DFT results

| Formula | Space group | System | Theory | Remark | Result |
|---|---|---|---|---|---|
| tetragonal K$_{2}$ClF | P4/mmm, no. 123 | - | DFT (PBE) | without LO-TO splitting | maximum zone-center phonon frequency (no LO-TO splitting) 205 1/cm |
| In2ClBr | R-3m | - | MS2 | - | mean atomic volume 33.6 Å^3/atom |
| LuZnAlC2 | P-4m2 | - | PET-OMAD-S (machine-learned potential) | - | E$_{f}$ 0.11 eV/atom |
| ThZnSe3 | Cmcm | - | SevenNet-l3i5 (machine-learned potential) | - | mean atomic volume 24.2 Å^3/atom |
| monoclinic TiPtP$_{2}$Cl$_{2}$ | P2/m, no. 10 | - | DFT (PBEsol) | doubtful | near-Fermi-level density of states (DOS, window half-width ≈ 0.2 eV) 0.281 states/eV per atom |
| hexagonal Ac$_{3}$In | P6$_{3}$/mmc, no. 194 | - | DFT (PBEsol) | - | near-Fermi-level density of states (DOS, window half-width ≈ 0.2 eV) 1.325 states/eV per atom |
| TiSnS4 | P-4m2 | - | DFT (PBE) | - | E$_{f}$ -0.56 eV/atom |
| FeB-type TiSi | Pnma, no. 62 | +2.4% [001] uniaxial strain, lateral dimensions fixed | MACE-MPA-0 (machine-learned potential) | - | strain energy per atom 6.940 meV per atom; uniaxial stress (tension positive) 6.154 GPa |
| monoclinic YScAl$_{2}$N$_{4}$ | C2/m, no. 12 | - | DFT (PBEsol) | - | v$_{t}$ (polycrystal) 4.927 km s⁻¹; Debye temperature derived from elastic moduli 743.1 K |
| rhombohedral ordered GaP$_{0.2}$As$_{0.8}$ | R3m, no. 160 | (0001) plane strained biaxially by +1.5%, remaining dimensions unchanged | GFN1-xTB (tight binding) | - | strain energy per atom 4.466 meV per atom; average in-plane stress (tensile positive) 1.960 GPa |
| trigonal TaBSn$_{2}$ | P3m1, no. 156 | - | DFT (r2SCAN) | - | crystallographic density D$_{x}$ 8.506 g/cm3; average nearest-neighbour interatomic distance 2.430 Å; a 3.922 Å; length of lattice vector c 6.289 Å; mean first-shell distance at the Sn site 2.719 Å |
| SrCaRu2O6 | I-42m | -1.5% uniaxial strain along [100] | DFT (PBE) | - | mean atomic volume 12.0 Å^3/atom |
| ordered PdSe$_{0.5}$Te$_{0.5}$ | - | ultrathin sheet | DFT (PBEsol) | - | average nearest-neighbour interatomic distance 2.509 Å; out-of-plane distance between the outermost atoms 3.627 Å; a 4.010 Å; average distance from the Pd site to its 7 nearest neighbors 2.663 Å |
| rhombohedral PtCu$_{5}$Al$_{2}$ | R$\bar{3}$m, no. 166 | 2 GPa | DFT (PBE) | - | mean atomic volume 12.8 Å^3/atom |
| double perovskite Cs2CuBiCl6 | Fm-3m | at 4 GPa | SevenNet-l3i5 (machine-learned potential) | without LO-TO splitting | maximum zone-center phonon frequency (no LO-TO splitting) 300 1/cm |
| Mn3PtRu2Sb3 | P3m1 | - | DFT (PBEsol) | - | crystallographic density D$_{x}$ 9.365 g/cm3; average nearest-neighbour interatomic distance 2.587 Å; a 4.258 Å; length of lattice vector c 10.47 Å; average distance from the Ru site to its 8 nearest neighbors 2.593 Å |
| TaVS5 | Pm | at 3 GPa | DFT (PBEsol) | - | longest S–neighbour distance in the first coordination sphere 2.371 Å; (V − V$_{0}$)/V$_{0}$ -5.343 % |
| tetragonal AgInS$_{2}$ | - | ε$_{biax}$ = -3% in the (110) plane | SevenNet-l3i5 (machine-learned potential) | - | lowest optical-branch frequency at the BZ center (negative for an imaginary mode) 30.88 1/cm |
| GeSiO4 | C2 | -2.4% biaxial strain in the (001) plane | DFT (PBE) | - | strain energy per atom 4.151 meV per atom; average in-plane stress (tensile positive) -1.756 GPa |
| cubic Ni$_{3}$Au | Pm$\bar{3}$m, no. 221 | - | WC | doubtful: the pseudopotential, basis or grid may have caused an error; without LO-TO splitting | maximum zone-center phonon frequency (no LO-TO splitting) 230 1/cm |
| Y6ScInN8 | C2/m | - | SevenNet-0 (machine-learned potential) | without LO-TO splitting | maximum zone-center phonon frequency (no LO-TO splitting) 546 1/cm |
| monoclinic ordered GaP$_{0.25}$As$_{0.5}$Sb$_{0.25}$ | Cm, no. 8 | - | DFT (PBE) | - | E$_{f}$ -0.29 eV/atom |
| breathing pyrochlore CuInCr$_{4}$S$_{8}$ | - | - | DFT-LDA | doubtful | near-Fermi-level density of states (DOS, window half-width ≈ 0.4 eV) 0.176 states/eV per atom; spin polarization near the Fermi level 34.89 % |
| rock-salt RbH | Fm$\bar{3}$m, no. 225 | - | AM05 | - | electron effective mass 0.47 mₑ |